Calculated properties

With DFT (PBEsol), we obtain for Ti₂RhPtCu₂Al₂ in P4̄m2 an atomic volume of 13.9 Å³/atom.
Calculations on the (112̄0) ordered LiMg₀.₅Zn₀.₅N surface in R3m (3.5 Å thick layer) with HSE06 hybrid DFT yield a mean distance to the closest neighbouring atom of 1.990 angstrom, a film thickness (nucleus to nucleus) of 3.621 angstrom and a shortest nearest-neighbor distance of 1.919 angstrom.
Calculations on the (112̄0) FeCoPt surface in P6̄m2 (8.2 Å thick layer) with DFT (PBEsol) yield an E_vac − EF of 5.02 eV.
With DFT-LDA, we obtain for Br substituting for S (next to 1 Pt and 2 Sn) in Sn2PtS6 in C2/m (1 in 18) (remark: doubtful: it includes the strain energy of another functional's geometry) an energy of substitution of 0.33 eV.